{"formula": "Ti2AlC", "sg": "P63/mmc", "case": "W migration by the interstitial mechanism", "xc": "optB86b-vdW on r²SCAN geometries", "remark": "not checked against measurements; a lower, disordered structure isn't counted", "E_int − E_min, with E_int for the true interstitial and E_min for the lowest-energy form, on a host site [eV]": 0.03}
{"formula": "LiNbO3-type LiTaO3", "case": "iron dopant on a lithium site (Fe(Li))", "xc": "HSE06", "shortest Fe–O bond length, q = 0 [angstrom]": 2.08, "displacement of Fe from the lattice site in charge state 0 [angstrom]": 0.30}
{"formula": "pre-reactive complex for the protonolysis reaction WO(CH3O)2Cl2 + CH3OH → WO(CH3O)3Cl + HCl in the gas phase", "case": "spin-zero state", "xc": "ωB97X-D3(BJ)", "r_W–Cl (bond cleaved in the reaction) [angstrom]": 2.39, "W-Cl MBO (bond broken on reaction)": 0.88, "r_H–O (bond cleaved in the reaction) [angstrom]": 0.97, "H-O MBO (bond broken on reaction)": 0.93, "W–O distance (bond formed in the reaction) [angstrom]": 2.42, "Mayer bond order of the W–O bond formed in the reaction": 0.24}
{"formula": "InAs", "sg": "F-43m", "case": "tensile axis ∥ [221], all other σ_ij = 0", "xc": "r²SCAN", "transverse strain ε_[1-10] under an applied tensile strain of 15% [%]": -0.2, "transverse strain ε_[1-10] under an applied tensile strain of 17.5% [%]": -0.1, "transverse strain ε_[1-10] under an applied tensile strain of 20% [%]": 0.1, "transverse strain ε_[1-10] under an applied tensile strain of 22.5% [%]": 0.3, "transverse strain ε_[1-10] under an applied tensile strain of 25% [%]": 0.2}
{"formula": "an O vacancy with added N near the interface of amorphous La2O3 on amorphous HfO2", "case": "0.5 Å into the amorphous HfO2 from interface 1", "xc": "r²SCAN", "remark": "one site in one model; shallow levels aren't counted; includes a wider rearrangement of the stack; a more oxidized form may be more stable", "stable charge state at the a-La2O3 VBM [e]": 5, "q(E_F = E_CBM), a-La2O3 [e]": -1}
{"formula": "gaseous Zn(OEt)", "case": "name: ethoxozinc", "xc": "binary-encounter-Bethe (BEB) theory on G0W0 levels//ωB97X-D3(BJ)", "remark": "not checked against measurements", "total electron-impact ionization cross section at 70 eV [Å²]": 10.9, "total electron-impact ionization cross section at 100 eV [Å²]": 10.9, "total electron-impact ionization cross section at 200 eV [Å²]": 9.22, "total electron-impact ionization cross section at 500 eV [Å²]": 5.88, "total electron-impact ionization cross section at 1000 eV [Å²]": 3.73}
{"formula": "the reaction PH2* → PH* + H* on Rh(100)", "xc": "harmonic transition-state theory on optB88-vdW//rev-vdW-DF2", "remark": "the same calculation in rev-vdW-DF2 missed its lab check on barriers; the saddle is mainly another motion than the bond's breaking", "lg(k_fwd/s⁻¹) at 200 °C": 12.0, "lg(k_fwd/s⁻¹) at 300 °C": 12.1, "lg(k_fwd/s⁻¹) at 400 °C": 12.1, "log10(k_rev/s⁻¹) at 300 °C, per site at unit coverages": 0.2}
{"formula": "amorphous InGaZnO4 with 6.9 OH per nm²", "case": "C atom (bonded to 3 H and C; one of 6 alike) of intact adsorbed SiH2(NHtBu)2, coverage 0.43 per nm²", "xc": "r²SCAN ΔSCF on r²SCAN+rVV10 geometries", "remark": "its lab check passed, but had no case like this; one small patch, and a learned potential made the glass; the surface is metastable, as it has a lower form; a bond of the surface opens", "C 1s core-level binding energy (CLBE, from the surface's pre-adsorption vacuum level, aligned to one measured peak) [eV]": 289.67}
{"formula": "BP (F-43m) with Ge on 3.12% of the B sites (1.3×10²¹ cm⁻³)", "case": "periodic array of neutral dopants, at the undoped r2SCAN lattice", "xc": "r²SCAN", "remark": "the same calculation in HSE06 missed its lab check", "Δm*_opt/m*_opt due to SOC (rigid-band undoped host, same electron count) [%]": 0.0}
{"formula": "clean β-Ga2O3 (010) surface", "case": "ordered monolayer of the alcohol C12H26O (R-OH → RO* + H*, R = dodecyl, H* on a surface anion), 2-molecule cell, 2.91 molecules/nm²", "xc": "r²SCAN+rVV10 on rev-vdW-DF2 geometries", "remark": "not checked against measurements; the uncoated surface has a lower, rebuilt form", "per-molecule reaction energy ΔE_r (from the uncoated surface and gaseous reactant, ΔE_r < 0 favorable) [eV]": -3.12}
{"formula": "coherently strained Al0.25Ga0.75N on GaN(0001)", "case": "N vacancy (charge +3; 1.6 Å into the Al0.25Ga0.75N from the interface at the N face (000-1) of GaN; nearest its centre are Al at 2.4 Å, Ga at 2.4 Å and Ga at 2.4 Å) in a stack", "xc": "PBEsol on HSE06 geometries", "remark": "atoms' shifts narrowly missed their lab check; one small model of the interface; the alloy is an ordered stand-in", "mean initial-state N 1s core-level shift (CLS) in binding energy due to the defect for 4 atoms at 3.2 Å from its centre (higher in value of 2 inequivalent sets there) [eV]": 1.33, "change in initial-state Ga 2p binding energy caused by the defect at one atom 3.2 Å from its centre [eV]": 1.15, "defect-induced initial-state N 1s binding-energy shift averaged over 2 atoms 3.3 Å from the defect center [eV]": 1.29}
{"formula": "HfO2", "sg": "Pca21", "case": "Zr on Hf's site next to interstitial O, charge +1, spin 1/2, about C1 symmetry, nucleus: O with 2 Hf at 2.04 to 2.15 Å and 1 Zr at 2.18 Å, 2.44 Å from the atom with the most spin", "xc": "r²SCAN on HSE06 geometries", "remark": "this charge is never the stable one; the electron may be partly the host's own", "¹⁷O quadrupole coupling constant [MHz]": 1.07, "net unpaired spin inside the atomic Voronoi polyhedron [electrons]": 0.064}
{"formula": "tetragonal GeO2", "case": "aluminum dopant on a germanium site paired with a nitrogen dopant on an oxygen site (Al(Ge)–N(O)), charge +1, spin 1/2, about C1 symmetry, nucleus: N with 1 O at 1.42 Å, 1 Al at 1.89 Å and 1 Ge at 1.94 Å, part of the defect and with the most spin", "xc": "DD-PBE0 on HSE06 geometries", "remark": "this charge is never the stable one", "¹⁴N Fermi contact hyperfine constant [MHz]": 38.8, "axial part b of the ¹⁴N hyperfine interaction (A∥ = a_iso + 2b) [MHz]": 42.5, "¹⁴N nuclear quadrupole coupling constant [MHz]": -6.54, "net unpaired spin inside the atomic Voronoi polyhedron [electrons]": 0.791}
{"formula": "a free-standing (0001) film of 6 cation layers cut from wurtzite (P63mc) ZnO", "case": "2×2 cell, with 2 × (OH⁻ added on the positive face and H⁺ added on the negative face) per 36 Å² cell", "xc": "r²SCAN+rVV10", "remark": "not checked against measurements", "average cation Bader charge in cation layer 1 (counted from the positive polar surface) [e]": 1.29, "average cation Bader charge in cation layer 2 (counted from the positive polar surface) [e]": 1.27, "average cation Bader charge in cation layer 3 (counted from the positive polar surface) [e]": 1.27, "average cation Bader charge in cation layer 4 (counted from the positive polar surface) [e]": 1.27, "average cation Bader charge in cation layer 5 (counted from the positive polar surface) [e]": 1.27, "average cation Bader charge in cation layer 6 (counted from the positive polar surface) [e]": 1.26}
{"formula": "uncoated NiAl(110) substrate", "case": "ordered monolayer of the phosphonic acid C6H7O3P (R-PO(OH)2 → RPO3* + H2, R = phenyl), 2-molecule cell, 4.33 molecules/nm²", "xc": "BEEF-vdW on rev-vdW-DF2 geometries", "remark": "this kind of calculation missed its lab check; such changes were mostly too negative", "work function shift ΔΦ on coating [eV]": -2.05}
{"formula": "gaseous Zr(OMe)3(PH3)", "case": "name: trimethoxo(phosphine)zirconium", "xc": "ωB97M-V//ωB97X-D3(BJ)", "remark": "not checked against measurements", "adiabatic ionization potential [eV]": 4.59}
{"formula": "hexagonal 4H-SiC(0001) with one OH per top-layer Si", "case": "ordered monolayer of the aminosilane C16H21NSi (O-H* + R-SiMe2(NMe2) → O-SiMe2R* + HNMe2, R = biphenyl-4-yl), 1-molecule cell, 2.44 molecules/nm²", "xc": "BEEF-vdW on rev-vdW-DF2 geometries", "remark": "this kind of calculation missed its lab check; on the hexagonally stacked one of this polytype's two terraces; such changes were mostly too negative; the uncoated slab has two close forms, which differ in work function", "coating-induced work function change Δφ from the vacuum level shift under flat-band conditions [eV]": -0.05}
{"formula": "non-crystalline AlOF", "case": "ligand transfer F* + SiCl(CH3)3 → Cl* + SiF(CH3)3, which hands Cl to a top Al atom (originally bonded to 4 F and 2 O), in-plane supercell area: 1.39 nm2", "xc": "RPBE//r²SCAN+rVV10", "remark": "r2SCAN+rVV10 missed its lab check on barriers; a more strongly bound state lies off this path; one site of one small amorphous model; the starting site has a lower form", "effective barrier including desorption, defined as the largest rise from any state to a later state [eV]": 1.70}
{"formula": "amorphous phase of In-Ga-Zn-O with 1:4:1 cation stoichiometry", "case": "O atom (bonded to 3 Ga; 3.69 Å from the defect) at an O vacancy holding two H (charge +2; as one H on metal and a hydroxyl; the missing O was bonded to 3 Ga and 1 Zn; nearest metals Ga at 1.8 Å, Ga at 2.0 Å, Ga at 2.4 Å, Zn at 2.7 Å and Ga at 3.5 Å)", "xc": "HSE06 on r²SCAN geometries", "remark": "such values missed their lab check; a learned potential made the glass", "¹⁷O quadrupole coupling constant (C_Q) [MHz]": 5.53}
{"formula": "diamond(111), with one H on each top C atom", "case": "band of the torsion of CH3 bonded to N (the higher in wavenumber of 2 such; 3 modes per cell) at the reacting site after the step C-H* + Hf(NMe2)4 → C-Hf(NMe2)3* + HNMe2, 0.9 nm² cell", "xc": "r²SCAN+rVV10", "remark": "not checked against measurements; the product may have lower forms", "integrated IR absorption intensity per cell, polarised along the surface normal [km/mol]": 6.6}
{"formula": "Re at the Σ5 (210)[001] symmetric tilt grain boundary in bcc W", "case": "one solute atom per 0.90 nm²", "xc": "r²SCAN", "remark": "only its sign was checked against measurements", "Rice-Wang change in work of separation per solute atom, solute at its most stable site on either fracture surface (negative if embrittling) [eV]": 0.09, "change in work of separation per unit area (solute at its most stable site on either fracture surface) [J m⁻²]": 0.02}
{"formula": "decomposition of SiHCl3* to SiCl3* + H* over silicon-terminated NbSi2(10-12) with preadsorbed iodine (5.2 atoms/nm²)", "case": "periodic surface cell of 1.53 square nanometres", "xc": "harmonic transition-state theory on rev-vdW-DF2", "remark": "this method missed its lab check on clean surfaces' barriers; the surface itself rearranges; may be too fast, as any rise to the separated fragments isn't counted", "lg(k_fwd/s⁻¹) at 200 °C": 3.3, "lg(k_fwd/s⁻¹) at 300 °C": 4.8, "lg(k_fwd/s⁻¹) at 400 °C": 5.8}
{"formula": "amorphous GaZnO_x (Ga/Zn = 2/1)", "case": "Ga atom (bonded to 4 O and 1 H; to 5 O without the defect; 1.77 Å from the defect) at an O vacancy holding two H (charge 0; as two H on metals; the missing O was bonded to 2 Ga and 2 Zn; nearest metals Zn at 1.7 Å, Ga at 2.0 Å, Ga at 2.2 Å, Zn at 2.4 Å and Zn at 3.5 Å)", "xc": "r²SCAN", "remark": "not checked against measurements; a learned potential made the glass; with the core hole its sign may differ", "initial-state Ga 1s core-level shift (CLS) from the mean Ga binding energy in the defect-free film [eV]": 0.11, "Ga 1s BE shift (initial state only, same atom, defective minus pristine) [eV]": 0.33}
{"formula": "amorphous phase of In-Ga-Zn-O with 2:1:3 cation stoichiometry", "case": "O atom (neighbours Zn at 1.89 Å (which has 3 O), Zn at 1.93 Å (4 O), Zn at 2.06 Å (5 O), Zn at 2.14 Å (5 O); 2.22 Å from the defect) at an O vacancy with one H 3.5 Å away (charge 0; as H on metal; the missing O was bonded to 1 Ga and 3 Zn; the metals nearest to the vacant site are Zn at 1.6 Å, Zn at 2.0 Å, Zn at 2.0 Å, Zn at 2.2 Å and Zn at 3.2 Å)", "xc": "HSE06 on r²SCAN geometries", "remark": "a learned potential made the glass; this form is never the stable one in HSE06", "integrated s spin density within the atom's PAW sphere [electrons]": 0.004, "on-site p spin magnetisation within the PAW radius [electrons]": 0.045}
{"formula": "cobalt substituted for silicon at the (101) twin boundary in MnP-structured NiSi", "case": "solute at its minimum-energy site, area per solute 1.01 nm²", "xc": "r²SCAN", "minimum Co-Si distance from the solute [angstrom]": 2.32, "minimum Co-Ni distance from the solute [angstrom]": 2.34, "Bader charge on the Co solute atom [e]": 0.07, "magnetic moment of the Co solute (Hirshfeld) [μ_B]": 1.52, "cobalt solute atomic volume from Voronoi analysis [Å^3]": 13.4}
{"formula": "anatase TiO2:Ga (2 Ga replacing Ti, 1 O vacancy, 24-formula-unit cell)", "case": "stress-free P2/m cell, most stable atomic arrangement found, axes from the ideal anatase unit cell (a ≤ b)", "xc": "PBEsol", "remark": "the same calculation in PBEsol on the r2SCAN+rVV10 structure missed its lab check; its symmetry isn't settled", "a-axis high-frequency permittivity ε_∞": 6.47, "ε_∞ along b": 6.23, "cc component of the high-frequency dielectric tensor ε_∞": 5.98}
{"formula": "a shorted capacitor of polar (Pca21) Hf0.5Zr0.5O2 (001) between O-ended IrO2(100) electrodes", "case": "8 cation planes thick, ordered alloy, rutile IrO2 strained to fit the film, abrupt single-domain model, polarization counted from cubic fluorite, with 1 O added for each outermost cation at its top interface, polarized toward the top interface", "xc": "RPBE on r²SCAN+rVV10 geometries", "remark": "not checked against measurements; carriers spilled into the film in r2SCAN+rVV10, so barriers and fields reflect a pinned band edge, not the interface", "out-of-plane electric field in the film (negative when opposite to the polarization) [MV/cm]": 7.4}
{"formula": "low quartz (SiO2)", "case": "zirconium dopant on a silicon site paired with the hydrogen interstitial (Zr(Si)–H(i)), net magnetization 1 μB (q = 0), 0 μB (q = -1), metastable geometry for q = -1", "xc": "HISS", "remark": "one charge is never the lowest (negative U); one vibration describes it poorly; such values missed their lab check", "mean number of phonons emitted (Huang–Rhys factor) on relaxing in charge state 0 from the charge -1 geometry": 68, "effective mode energy in charge state 0, one-dimensional 0/-1 configuration coordinate [meV]": 44, "mean number of phonons emitted (Huang–Rhys factor) on relaxing in charge state -1 from the charge 0 geometry": 68, "effective mode energy in charge state -1, one-dimensional 0/-1 configuration coordinate [meV]": 41, "0 K emission peak width (FWHM) for capture of a VBM hole by the -1 charge state [eV]": 0.54}
{"formula": "Au(111) (clean surface)", "case": "ordered monolayer of the phosphonic acid C7H9O3P (R-PO(OH)2 → RPO3H* + ½ H2, R = benzyl), 1-molecule cell, 3.43 molecules/nm²", "xc": "r²SCAN+rVV10 on rev-vdW-DF2 geometries", "remark": "this kind of calculation missed its lab check; such changes were mostly too negative; without the herringbone reconstruction", "work function shift ΔΦ on coating [eV]": -0.68}
{"formula": "NH2/NH-terminated β-Si3N4(0001) (6.0 NH2 nm⁻², 6.0 NH nm⁻²)", "case": "band of the Si-N stretch of NH2 bonded to Si (mixed with the motion of the slab's own bonds; 4 modes per cell) at the reacting site before the step Ru(chd)(CO)3 → Ru(chd)(CO)2* + CO (chd = 1,3-cyclohexadiene), slab model with a cell area of 1.5 nm²", "xc": "r²SCAN+rVV10", "average bond length for the stretching mode [angstrom]": 1.728, "Cartesian interatomic force constant along the bond [eV/Å²]": 20.2}
{"formula": "amorphous Ti47N33O20 with one added Ga atom", "case": "relaxed from the largest voids, site-averaged", "xc": "r²SCAN", "remark": "a learned potential made the glass", "Bader charge of Ga at its equilibrium site [e]": -0.28, "V_B(Ga), relaxed site [Å^3]": 19.0, "magnetic moment on Ga at its relaxed site [μ_B]": 0, "nearest-neighbour distance from Ga at its equilibrium position [angstrom]": 2.05}
{"formula": "layered hexagonal (held flat) AlN with Li on 12.5% of the cation sites and Ta on 12.5% of the cation sites", "case": "stress-free, one quasi-random Al36Li6Ta6N48 cell", "xc": "PBEsol", "remark": "not checked against measurements", "a-axis length [angstrom]": 3.360, "unit-cell dimension along the c axis [angstrom]": 4.225}